aqueous conversion of [TeO2(C2H3O2)(OH)3]²⁻ (octahedral, singlet, ligand bound by 1 carboxyl O) to [TeO3(C2H3O2)(OH)]²⁻ (trigonal bipyramidal, singlet, ligand bound by 1 carboxyl O), balanced by liquid water; ligand, in any protonation state: acetate by PBE0-D3(BJ)/SMD//B3LYP-D4 with no outer waters (remark: not checked against measurements) → standard Gibbs energy change at 25 °C 8.0 kJ/mol
gaseous Pd(NH2)(acac), name: (acetylacetonato)(amido)palladium by ωB97X-D3(BJ) → Pd-N distance 1.904 Å, shortest Pd-O distance (center to ligand) 1.987 Å, longest Pd-O distance (center to ligand) 2.040 Å, smallest N-Pd-O angle 99 degrees, largest N-Pd-O angle 167 degrees, O-Pd-O angle 94 degrees
surface step CH3CH2OH* + F* → CH3CH2O* + HF* on the (111) face of platinum by rev-vdW-DF2 (remark: this method missed its lab check; a lower minimum lies just before the saddle; the top lies below the separated reactants or products) → activation barrier from the separately adsorbed reactants -0.19 eV
a free-standing (100) film of 6 cation layers cut from antipolar orthorhombic (Pbca) Hf0.5Zr0.5O2, indexed on a 10.0 × 5.2 × 5.1 Å cell, Hf and Zr in alternate planes, bare by PBEsol on r2SCAN+rVV10 geometries (remark: not checked against measurements; it may have no barrier to the lower form; only metastable) → surface energy (mean of both faces) 1.83 J/m2, energy relative to the bulk monoclinic (P21/c) phase 545.7 meV per cation, magnitude of the difference between its faces' vacuum levels 0.00 eV
tetragonal HfO2 in P42/nmc with Sr at 3.12% of the cation sites, compensating O vacancies at 1.56% and non-compensating O vacancies at 3.12% of the O sites, unstressed, disorder represented by a single Hf31SrO61 quasirandom cell by GGA-PBEsol (remark: the same calculation in r2SCAN+rVV10 missed its lab check; the tetragonal cell is distorted, and is tetragonal only on average) → energy relative to the polar Pca21 phase 34.5 meV per formula unit
zinc-blende ZnTe, Er_Zn defect by r2SCAN+rVV10 → Bader charge of the Er atom (defect charge +1) 1.74 e, Bader charge of the Er atom (defect charge -1) 1.66 e
hexagonal La2O3, (Sr_La + N_O) complex, charge +3, at a 4-fold site of O, C1 but nearly Cs symmetry, local vibrational mode: the highest of 3 by HSE06 at r2SCAN's lattice (remark: its lab check passed, but had no case like this) → harmonic wavenumber 1154 cm-1
gas-phase dissociative electron attachment e⁻ + PtMe3(NH2) → PtMe2(NH2) + CH3⁻ by r2SCAN-D4//ωB97X-D3(BJ) (remark: not checked against measurements) → thermochemical threshold energy at 0 K 1.96 eV
Si30B8O72 glass (a borosilicate with cation ratio B:Si = 4:15), one triplet O2 molecule, at one cell's bottleneck, in a ring of 8 Si and 8 O atoms, centred 1.98 Å from the nearest atom of the undisturbed glass, closest contact O to B 2.60 Å by r2SCAN+rVV10 (remark: the glass is a bond-switching model; the search can miss sites where the gas takes an electron or reacts) → length of the hop over the barrier 6.4 Å, largest net move of an atom of the glass in the hop over the barrier 0.3 Å, barrier of that single hop from its shallower side (at coarser settings) 0.48 eV, barrier of that single hop from its deeper side (at coarser settings) 0.73 eV
HfSiO4 (I41/amd, No. 141), (P_Si + Al_Si) complex, charge +1, spin 1/2, about Cs symmetry, nucleus: P with 4 O at 1.54 Å, part of the defect, 5.23 Å from the atom with the most spin by HSE (remark: the isotropic part lacks core polarization) → principal ³¹P hyperfine value (smallest in size) -0.24 MHz, principal ³¹P hyperfine value (middle in size) -0.27 MHz, principal ³¹P hyperfine value (largest in size) 0.38 MHz
second transition state in the aqueous cleavage of the Si-C bond of Si(OH)2-CH2 in the ring Si(OH)2CH2(SiH2CH2)2 (a cluster model of SiC or SiCO) by HF2⁻, 3 further explicit waters, etchant at 1 mol/L, associative path; at this point: Si-C breaks and 3 H transfers by B3LYP-D4/C-PCM → Si-C distance (bond to the leaving group) 2.811 Å, magnitude of the imaginary frequency 290 cm-1
gas-phase ligand exchange Ir(Me-amd)(CO)2 + AlH3 → IrH(CO)2 + AlH2(Me-amd), Me-amd: N,N'-dimethylacetamidinate by PW6B95-D3(BJ) on a saddle from the learned potential OrbMol-v2 (remark: not checked against measurements; DFT didn't confirm this saddle) → transition-state electronic energy relative to the separated reactants (singlet path, step 2 of 2) -220.7 kJ/mol
RuO(CH2CHCHCH2)* on O-precovered Ru(10-15), 8.9 O nm⁻², supercell area of 1.35 nm² by rev-vdW-DF2 (remark: the layer rearranges into a higher form than its reference, and a lower one may exist; the search may have missed a lower arrangement of the layer) → shortest bond from adsorbate Ru to surface Ru 2.47 Å, shortest bond from adsorbate C to surface Ru 2.19 Å, shortest bond from adsorbate O to surface Ru 2.01 Å, longest C-C bond length within the adsorbate 1.45 Å, longest Ru-C bond length within the adsorbate 2.28 Å, Ru-O bond length within the adsorbate 1.97 Å
C (Fd-3m), Sn on C's site next to interstitial H, charge +1, nearly C3v symmetry by HSE06 at r2SCAN's lattice → bond length H-C (at the defect) 1.038 Å
TiN(111), with a full layer of NH in the places of the next N, Ti atom (in F3Ti; bonded to 3 F, and to N of the surface) of the adsorbed product of the step N-H* + TiF4 → N-TiF3* + HF, coverage 1.08 per nm² by RPBE ΔSCF on r2SCAN+rVV10 geometries (remark: its lab check passed, but had no case like this; an idealized termination; its calibration, in a metal, may not carry over; the product may have lower forms; less sure for a transition metal in a compound) → core-level Ti 2p3/2 binding energy (from the Fermi level, calibrated to one measured line) 456.25 eV
Ni (Fm-3m, No. 225), suspended (111)-oriented film, 1.4 nm in thickness,, 7-atomic-layer film with current flowing along [10-1] at 300 K by RPBE on rescaled PBEsol geometries (remark: not checked against measurements) → ballistic conductance per width (Fermi level shifted by -0.2 eV) 27.9 G₀/nm, ballistic conductance per width (Fermi level shifted by -0.1 eV) 27.8 G₀/nm, ballistic conductance per width (Fermi level shifted by +0.1 eV) 29.5 G₀/nm, ballistic conductance per width (Fermi level shifted by +0.2 eV) 27.1 G₀/nm
amorphous InGaZnO4 of low density (4.75 g/cm³), H that isn't a hydroxyl's at an O vacancy holding one H (charge 0; with one electron trapped on metals) by HSE06 on r2SCAN geometries (remark: not checked against measurements; a learned potential made the glass; such forms are almost never the stable ones; some sites may ionize in a larger cell; some sites have a separate and much higher structure than the next lower charge's) → isotropic ¹H hyperfine coupling (mean over the 6 sites where it's bonded to 1 In and 1 Ga) 22 MHz, isotropic ¹H hyperfine coupling (mean over the 5 sites where it's bonded to 1 In and 1 Zn) 38 MHz
Ruddlesden-Popper Ba4Ti3O10, (001) film at 0% biaxial strain, space group Fmm2, the ideal Ruddlesden-Popper cell's axes a ≤ b by GGA-PBEsol (remark: the same calculation in r2SCAN+rVV10 missed its lab check; the cell is polar, so this may be a frozen ferroelectric's response; r2SCAN+rVV10 missed a lab check of how strain shifts anatase's soft mode) → soft-mode frequency along a 153 cm-1, soft-mode frequency along b 153 cm-1, soft-mode frequency along c 116 cm-1, soft-mode share of the ionic permittivity along a 0.39, soft-mode share of the ionic permittivity along b 0.39, soft-mode share of the ionic permittivity along c 0.16
C2H5 adsorbed on Al-terminated Al3Ta(110) precovered with 4.3 C2H5 per nm², 1.4 nm² cell by rev-vdW-DF2 → shortest bond from adsorbate C to surface Al 2.05 Å, longest C-H bond length within the adsorbate 1.11 Å, C-C bond length within the adsorbate 1.53 Å
wurtzite AlN, (Zn_Al + Y_Al) complex, global-minimum configuration found for each charge state by HSE (remark: not checked against measurements) → lowest principal value of the elastic dipole (positive if it expands the crystal) (charge +1, Fermi level at the valence band top) 17.9 eV, middle principal value of the elastic dipole (positive if it expands the crystal) (charge +1, Fermi level at the valence band top) 22.0 eV, highest principal value of the elastic dipole (positive if it expands the crystal) (charge +1, Fermi level at the valence band top) 24.2 eV
clean Mo(100) surface after uptake of 7.6 Br atoms/nm², reaction Br(g) → Br(surface), 0.79 nm² supercell by RPBE//r2SCAN+rVV10 (remark: r2SCAN+rVV10 missed its lab check; r2SCAN+rVV10's magnetism here may be an artefact) → mean reaction energy (from zero up to this coverage) -3.35 eV
hydrogen transfer from adsorbed C2H5 to the Si-terminated HfSi(210) surface (b < c < a setting) to form adsorbed CH3CH by rev-vdW-DF2 → C-H distance in the transition state (breaking bond) 1.62 Å, magnitude of the transition state's imaginary frequency (rigid slab) 828 cm-1, net Bader charge on the adsorbate in the transition state -1.23 e, zero-point correction to the forward barrier -0.17 eV
HfN (Fm-3m, No. 225), migration of the Pd interstitial by PBEsol on r2SCAN geometries (remark: not checked against measurements) → migration barrier (in all three dimensions) 1.05 eV, solution energy at the highest saddle (against bulk Pd) 9.92 eV, energy of the true interstitial above the lowest form, where it takes a host atom's site 0.99 eV, migration barrier as a true interstitial, never resting on a host atom's site 0.06 eV
aminated monoclinic HfO2(001), with 3.8 bridging NH2 and 3.8 bridging OH per nm², band of the bend of OH bonded to two Hf (the 2nd highest in wavenumber of 3 such; one mode per cell) at the reacting site after the step N-H* + HfCl4 → N-HfCl3* + HCl, 1.1 nm² cell by GGA-PBEsol (remark: not checked against measurements; the product may have lower forms; rough, from few k-points) → infrared intensity (per cell, summed over both in-plane directions) 140 km/mol